DFT results

* CaAgRuF6 [P42nm]: r2SCAN Nv at 300 K 1.2e+21 cm^-3, splitting between the top valence band and the next same-spin band 0.00 eV, absolute energy difference between the majority- and minority-spin VBMs 0.40 eV
* LiCuNiF6 [P42nm]: r2SCAN+U Nv at 300 K 3.3e+21 cm^-3, splitting between the top valence band and the next same-spin band 0.00 eV, absolute energy difference between the majority- and minority-spin VBMs 0.02 eV